First-principles data

Ba2NiAuAs2 [P-6m2] was studied in HSE06, where its computed energy band gap equals 0.00 eV.
Within HSE06, ScGe2SbSeS4 [Cm] is found to have a formation energy from the elements of -0.70 eV/atom.
Within r2SCAN, InB4NSb4 [R3m] (remark: without LO-TO splitting) is found to have a highest Γ-point phonon frequency of 855 cm-1.
Within PET-OMAD-S (machine-learned potential), BaMgPd2In2 [P-3m1] is found to have a C44 of 20.28 GPa, a ν_VRH of 0.343, a polycrystalline P-wave velocity of 3.332 km/s, a polycrystalline transverse sound velocity of 1.630 km/s and a Debye characteristic temperature from elastic data of 188.7 K.